Simulation summary

* CeCoAl<sub>4</sub> in Pmma, #51: r2SCAN (remark: the magnetic order is undecided) largest atomic moment 0.91 μB, magnetisation 0.12 T, size of the spin polarisation at Fermi level 72 %
* L21 Ni<sub>2</sub>ZrGa (110): RPBE adsorption energy of H by RPBE -0.64 eV, adsorption energy of OH by RPBE -1.28 eV, adsorption energy of H less that of OH by RPBE 0.64 eV